[GGA-PBEsol] AlSc5Mg4 [P4/mmm, tetragonal], (110) face, 9.9 Å film: DOS within ~0.2 eV of E_F = 1.366 states/eV per atom
[GGA-PBEsol] Al3AgNiPt [P3m1, trigonal], (11-20) face, 4.3 Å film (remark: doubtful): DOS within ~0.2 eV of E_F = 0.679 states/eV per atom
[HISS] Ir8Mg, (110)-oriented film, about 12 Å thick ({100} on the underlying cubic axes), with Pt for the outermost Ir: DOS within ~0.2 eV of E_F = 0.724 states/eV per atom
[AM05] Sn2Nb [I4/mmm, tetragonal], (100) face, 7.3 Å film: DOS within ~0.2 eV of E_F = 0.545 states/eV per atom
[vdW-DF-C09] Ga2ZnPt2 [P4/mbm, tetragonal]: DOS within ~0.2 eV of E_F = 0.190 states/eV per atom
[GGA-PBEsol] LaIr2B2C [I4/mmm], (100) surface, 5.8 Å film: DOS within ~0.2 eV of E_F = 0.418 states/eV per atom
[vdW-DF2] NdCoSb2 [P4/nmm], (100) surface, 4.3 Å film: DOS within ~0.2 eV of E_F = 1.150 states/eV per atom, maximum local spin moment = 3.032 μB
[HSE12s+SOC] CrB-type YGe, (110) face, 3.9 Å film: DOS within ~0.2 eV of E_F = 0.904 states/eV per atom
[r²SCAN] Pt8Ru [I4/mmm, tetragonal]: DOS within ~0.2 eV of E_F = 1.747 states/eV per atom
[HSE] AgHf [P4/nmm, tetragonal], (001) face, 6.5 Å film: DOS within ~0.2 eV of E_F = 1.423 states/eV per atom
[LDA] Ca3ZnAl3Sn2 [P-62m], (10-10) surface, 12.6 Å film: DOS within ~0.2 eV of E_F = 0.404 states/eV per atom
[HSE] YMnFeGe2, (100) film, about 8 Å thick, with Cr for the outermost Mn: DOS within ~0.2 eV of E_F = 0.411 states/eV per atom, DOS spin polarization near E_F = 7.23 %, maximum local spin moment = 3.525 μB
[GGA-PBEsol] ZnIrLa, (11-20)-oriented film, about 11 Å thick, with Co for the outermost Ir: DOS within ~0.2 eV of E_F = 0.679 states/eV per atom
[GGA-PBEsol] Co5Mn [P4/mmm, tetragonal], (101) face, 7.1 Å film (remark: doubtful): DOS within ~0.2 eV of E_F = 1.303 states/eV per atom, DOS spin polarization near E_F = -36.00 %, maximum local spin moment = 1.818 μB
[r²SCAN] Rh5Ti [Cmmm, orthorhombic], (100) face, 5.7 Å film: DOS within ~0.2 eV of E_F = 1.381 states/eV per atom
[r²SCAN] GaIn4Te4Se [Imm2, orthorhombic]: DOS within ~0.2 eV of E_F = 0.461 states/eV per atom
[GAM] SnNi2Ti2 [P42/mnm, tetragonal], (100) face, 13.5 Å film: DOS within ~0.2 eV of E_F = 0.806 states/eV per atom
[r2SCAN+D3(BJ)-ATM+SOC] AlCuGe [F-43m, cubic], (110) face, 8.1 Å film: DOS within ~0.2 eV of E_F = 0.250 states/eV per atom
[r²SCAN] Ca4IrCu [C2/c], (001) surface, 8.0 Å film: DOS within ~0.2 eV of E_F = 0.726 states/eV per atom
[optB88-vdW] Sn2NbS4Se2 [C2/m, monoclinic], nanosheet, 2 layers: DOS within ~0.2 eV of E_F = 0.230 states/eV per atom
[GGA-PBEsol] Sn2Ga3Au8 [C2/m, monoclinic], (100) face, 6.7 Å film (remark: doubtful): DOS within ~0.2 eV of E_F = 0.378 states/eV per atom
[GGA-PBEsol] Ta2Rh2In, (001) film, about 8 Å thick (on the ordered crystal's own axes): DOS within ~0.2 eV of E_F = 1.129 states/eV per atom
[TM] In2AuPd [Fm-3m, cubic], (110) face, 9.4 Å film (remark: doubtful): DOS within ~0.2 eV of E_F = 0.398 states/eV per atom
[GGA-PBEsol] InPt2Pu2 [P4/mbm, tetragonal], (100) face, 7.6 Å film (remark: not the ground state): DOS within ~0.2 eV of E_F = 3.371 states/eV per atom, DOS spin polarization near E_F = 83.87 %, maximum local spin moment = 5.051 μB
[r²SCAN] AuBi, (10-10) film, about 12 Å thick, with Sb for the outermost Bi (remark: doubtful): DOS within ~0.2 eV of E_F = 0.378 states/eV per atom
[GGA-PBEsol] Pd8Rh [I4/mmm, tetragonal], (110) face, 11.6 Å film: DOS within ~0.2 eV of E_F = 2.173 states/eV per atom
[GGA-PBEsol] CaBaSb [P4/nmm, tetragonal], (100) face, 12.3 Å film: DOS within ~0.2 eV of E_F = 1.247 states/eV per atom
[r²SCAN] Hf2CN [I41/amd, tetragonal], (001) face, 9.1 Å film: DOS within ~0.2 eV of E_F = 0.153 states/eV per atom
[r2SCAN+rVV10] HfTaS2Se2 [Cm]: DOS within ~0.2 eV of E_F = 0.346 states/eV per atom
[GGA-PBEsol] Pd2Pt3Fe5 [P4/mmm, tetragonal], (101) face, 10.6 Å film: DOS within ~0.2 eV of E_F = 0.807 states/eV per atom, DOS spin polarization near E_F = -52.91 %, maximum local spin moment = 3.073 μB
[HSE] SnAg2Au [I-4m2, tetragonal], (100) face, 4.3 Å film (remark: doubtful): DOS within ~0.2 eV of E_F = 0.289 states/eV per atom
[vdW-DF3-opt2] Zn5Au2Ca [Immm, orthorhombic], (100) face, 9.5 Å film: DOS within ~0.2 eV of E_F = 0.444 states/eV per atom